DFT results

Compound, System, Method, Remark, C_Q(¹⁷O) [MHz]
amorphous indium-zinc oxide (2:1 In:Zn), "O atom (bonded to 3 In and 1 Zn; 2.76 Å from the defect) at an O vacancy holding one H (charge -1; as H on metal; the missing O was bonded to 3 In; nearest metals In at 1.7 Å, In at 1.9 Å, In at 2.2 Å, In at 3.3 Å and In at 3.7 Å)", HSE06 on r2SCAN geometries, "such values missed their lab check; a learned potential made the glass; it may ionize in a larger cell; metals trap two of the electrons, and in HSE06 such forms are almost never as stable as charge +1", 2.58
"In-Ga-Zn oxide (amorphous, 4:1:1 metal atomic ratio)", "O atom (bonded to 4 In; 2.68 Å from the defect) at an O vacancy holding two H (charge 0; as two H on metals; the missing O was bonded to 3 In; nearest metals In at 2.1 Å, In at 2.2 Å, In at 2.2 Å, In at 3.0 Å and In at 3.4 Å)", HSE06 on r2SCAN geometries, such values missed their lab check; a learned potential made the glass, 2.17
"In-Ga-Zn oxide (amorphous, 1:2:1 metal atomic ratio)", "O atom (bonded to 2 In and 1 Ga; 2.33 Å from the defect) at interstitial H (charge -1; as a hydroxyl; nearest metals Ga at 2.4 Å, Ga at 2.4 Å, In at 2.8 Å, Ga at 2.9 Å and Ga at 3.0 Å)", LAK on r2SCAN geometries, "such values missed their lab check; a learned potential made the glass; it may ionize in a larger cell; metals trap two of the electrons, and in HSE06 such forms are almost never as stable as charge +1; includes a lasting rearrangement of the glass; the sign means little, as η is near 1", -4.53
amorphous indium-zinc oxide (5:1 In:Zn), "O atom (bonded to 4 In; 3.49 Å from the defect) at an O vacancy with one H 2.1 Å away (charge -1; as H on metal; the missing O was bonded to 3 In; the metals nearest to the vacant site are In at 1.7 Å, In at 1.8 Å, In at 2.2 Å, In at 3.6 Å and In at 3.9 Å)", HSE06 on r2SCAN geometries, "such values missed their lab check; a learned potential made the glass; the structure isn't a minimum in HSE06; metals trap two of the electrons, and in HSE06 such forms are almost never as stable as charge +1", 3.29
"In-Ga-Zn oxide (amorphous, 3:2:1 metal atomic ratio)", "O atom (bonded to 2 In and 1 Ga; 3.97 Å from the defect) at an O vacancy (charge +2; the missing O was bonded to 1 In, 1 Ga and 1 Zn; nearest metals In at 2.2 Å, Ga at 2.5 Å, Zn at 2.7 Å, Zn at 2.7 Å and In at 3.5 Å)", LAK on r2SCAN geometries, such values missed their lab check; a learned potential made the glass, 3.54
amorphous In-Ga-Zn oxide (In:Ga:Zn = 2:1:3), "O atom (bonded to 1 In, 1 Ga and 2 Zn; 3.67 Å from the defect) at interstitial H (charge -1; as a hydroxyl; nearest metals Zn at 2.3 Å, In at 2.5 Å, Zn at 2.6 Å, In at 2.8 Å and In at 2.8 Å)", HSE06 on r2SCAN geometries, "such values missed their lab check; a learned potential made the glass; it may ionize in a larger cell; metals trap two of the electrons, and in HSE06 such forms are almost never as stable as charge +1; the sign means little, as η is near 1", 3.20
amorphous gallium-zinc oxide (1:2 Ga:Zn), "O atom (bonded to 2 Ga and 1 Zn; 3.74 Å from the defect) at interstitial H (charge -1; as a hydroxyl; nearest metals Zn at 2.5 Å, Ga at 2.5 Å, Zn at 2.6 Å, Ga at 2.7 Å and Zn at 2.8 Å)", HSE06 on r2SCAN geometries, "such values missed their lab check; a learned potential made the glass; it may ionize in a larger cell; metals trap two of the electrons, and in HSE06 such forms are almost never as stable as charge +1", 5.95
amorphous In-Ga-Zn oxide (In:Ga:Zn = 5:1:6), "O atom (bonded to 2 In and 2 Ga; 2.78 Å from the defect) at interstitial H (charge -1; as H on metal; nearest metals Zn at 1.6 Å, In at 2.6 Å, Zn at 2.7 Å, Ga at 3.1 Å and Zn at 3.1 Å)", HSE06 on r2SCAN geometries, such values missed their lab check; a learned potential made the glass; usually not the lowest form at this charge; includes a lasting rearrangement of the glass, 3.59